DFT results

formula  space group  system  theory  remark  result
In-Ga-Zn oxide (amorphous, 3:2:1 metal atomic ratio)  -  O atom (bonded to 2 In, 1 Ga and 1 Zn; to 1 In, 1 Ga and 1 Zn without the defect; 3.68 Å from the defect) at an O vacancy holding one H (charge -1; as H on metal; the missing O was bonded to 1 In, 1 Ga and 1 Zn; nearest metals Zn at 1.9 Å, Ga at 1.9 Å, In at 2.2 Å, Ga at 3.2 Å and In at 3.7 Å)  LAK on r²SCAN geometries  such values missed their lab check; a learned potential made the glass; metals trap two of the electrons, and in HSE06 such forms are almost never as stable as charge +1  ¹⁷O quadrupole coupling constant (C_Q) -2.72 MHz
SiIN(CH3)2* → N(CH3)2* + SiI* on HfSi(210) (Si-term., b < c < a)  -  -  optB88-vdW//rev-vdW-DF2  not checked against measurements  Δ_rE for separately adsorbed species 0.44 eV
ordered Ga0.125Al0.875N  Cm, monoclinic  Sc dopant on an Al site, alloy with ordered site occupancy, 2a crystallographic site with 4 adjacent nitrogen atoms, 1.90 Å away on average  DD-RSH-CAM  -  ZPL position for electron capture by a center of charge +1 5.76 eV; lattice relaxation energy for electron capture by the +1 charge state 0.84 eV; mean phonon energy E_ph for capture of an electron by the +1 charge state 74 meV; lower-bound estimate of the Huang–Rhys parameter S for electron trapping in charge state +1 11.3; classical activation energy for non-radiative electron capture by a centre of charge +1 7.22 eV; free-to-bound emission peak (radiative electron capture, initial q = +1) 4.92 eV
hexagonal lanthanum(III) oxide  -  H–Zr defect pair (H_i–Zr_La), charge +1, spin 1/2, about C1 symmetry, nucleus: Zr with 5 O at 2.05 to 2.22 Å and 1 H at 2.42 Å, part of the defect, 2.42 Å from the atom with the most spin  r²SCAN on HSE06 geometries  not checked against measurements; this charge is never the stable one  ⁹¹Zr nuclear quadrupole coupling constant (NQCC) -47.7 MHz
TiSi2(131) surface step SiIOCH(CH3)2(ad) → SiOCH(CH3)2(ad) + I(ad) (Strukturbericht C54, Si/Ti-terminated, cell edges a < b < c)  -  -  rev-vdW-DF2  -  Si–I distance in the transition state, breaking bond 3.27 Å; magnitude of the imaginary frequency at the transition state in the rigid-slab approximation 15 1/cm; q_ads(TS), net Bader charge -0.72 e; ΔZPE‡ (forward) -0.01 eV
non-crystalline Ga-Zn oxide of metal composition Ga:Zn = 1:2  -  O atom (neighbours Ga at 1.81 Å (which has 4 O), Zn at 1.88 Å (4 O), Zn at 2.06 Å (5 O)), defect-free, quenched sample 6, rearranged to a lower-energy structure, broadened by 1 eV, energy axis aligned to the experimental ZnO peak  r²SCAN with half a core hole  such values missed their lab check; a learned potential made the glass  O K-edge onset energy (σ = 0.25 Mb) 531.96 eV; centre of gravity of the oxygen K-edge X-ray absorption spectrum over 528–548 eV 539.08 eV; energy position of peak 1 of 3 in the O K-edge X-ray absorption near-edge structure 534.5 eV; hν at the 2nd of 3 O K-edge absorption maxima 541.3 eV; photon energy at the 3rd of 3 O K-edge absorption maxima 543.6 eV
rocksalt magnesium monoxide  -  H–Li defect pair (H_i–Li_Mg), charge 0, Cs symmetry, atom: the defect's H, with 1 O, 1 Li and 1 Mg as neighbours  r²SCAN  -  largest wavenumber from the one-atom partial Hessian (rest of the lattice frozen) 3398 1/cm; Einstein wavenumber along the intermediate principal axis (all other atoms fixed) 1170 1/cm; Einstein-oscillator wavenumber ν̃_E for one atom vibrating along its axis of smallest force constant in an otherwise rigid lattice 531 1/cm
ordered Hf0.5Zr0.5O2  Pc, monoclinic  W–La defect pair (W_Hf–La_Zr), polar orthorhombic phase, Hf and Zr in alternate (001) planes, charge -3, spin 1, about C1 symmetry, nucleus: O with 2 Zr at 2.00 to 2.10 Å and 1 W at 2.07 Å, 2.07 Å from the atom with the most spin  r²SCAN on HSE06 geometries  in a test radical the isotropic part was over 25% off the all-electron value  ¹⁷O hyperfine coupling (A_xx + A_yy + A_zz)/3 -7.24 MHz; axial component of the ¹⁷O hyperfine tensor, (A∥ − A_iso)/2 2.41 MHz